{"formula": "Ga32As8P23N", "sg": "#121", "xc": "r2SCANh", "calculated band gap including spin-orbit coupling [eV]": 1.59, "density ρ [g/cm3]": 4.52, "formation energy with respect to competing phases [meV/atom]": 29}
{"formula": "Sn11Ge12TeO48", "sg": "#65", "xc": "B3LYP", "calculated band gap including spin-orbit coupling [eV]": 1.89, "density ρ [g/cm3]": 6.44, "formation energy with respect to competing phases [meV/atom]": 112}
{"formula": "NaLi6Pb8Cl24", "sg": "#2", "xc": "HSEsol", "calculated band gap including spin-orbit coupling [eV]": 1.92, "density ρ [g/cm3]": 4.23, "formation energy with respect to competing phases [meV/atom]": 42}
{"formula": "Cu16Ga7SnB8PS31", "sg": "#1", "xc": "r2SCANh", "calculated band gap including spin-orbit coupling [eV]": 1.41, "density ρ [g/cm3]": 4.32, "formation energy with respect to competing phases [meV/atom]": 36}
{"formula": "Ag4Hg4V3O12(AsO4)", "sg": "#5", "xc": "HSE06", "calculated band gap including spin-orbit coupling [eV]": 2.62}
{"formula": "Gd8RhTa7O30(O2)", "sg": "#5", "xc": "HSE06", "calculated band gap including spin-orbit coupling [eV]": 3.57}
{"formula": "Pd2Sc23Ga7O48", "sg": "#1", "xc": "HSE06", "calculated band gap including spin-orbit coupling [eV]": 3.00, "formation energy with respect to competing phases [meV/atom]": 29}
{"formula": "Ba7Bi8TeCl40", "sg": "#3", "xc": "HSEsol", "calculated band gap including spin-orbit coupling [eV]": 1.40, "density ρ [g/cm3]": 3.63, "formation energy with respect to competing phases [meV/atom]": 91}
{"formula": "YAl7N8", "sg": "#26", "xc": "HSE06", "calculated band gap including spin-orbit coupling [eV]": 4.41}
{"formula": "Ca5Ag12ZnTe12", "sg": "#162", "xc": "HSEsol", "calculated band gap including spin-orbit coupling [eV]": 0.43, "density ρ [g/cm3]": 6.59, "formation energy with respect to competing phases [meV/atom]": 32}
{"formula": "Ca24Sn3TeO32", "sg": "#221", "xc": "r2SCANh", "calculated band gap including spin-orbit coupling [eV]": 3.05, "density ρ [g/cm3]": 3.76, "formation energy with respect to competing phases [meV/atom]": 43}
{"formula": "BiCuMg2W4O16", "sg": "P2/c", "xc": "HSE06", "calculated band gap including spin-orbit coupling [eV]": 2.12, "density ρ [g/cm3]": 7.51, "formation energy with respect to competing phases [meV/atom]": 19}